## Ni2Cu7 (P-31m), (10-10) surface, 11.2 Å film
DFT (LDA) results
remark: doubtful: it includes the strain energy of another functional's geometry
γ_surf: 2.38 J/m²